Crystal  Space group  Method  Volume per atom [Å³/atom]
BiGeSeTe₂  No. 5  MACE-MPA-0+D3(BJ) (machine-learned potential)  31
cubic MnZrF6  Fm-3m  r2SCAN+rVV10  17
B₂Co₂FeNi  No. 42  r2SCAN  9
BaNi₂Si  No. 59  SOGGA  19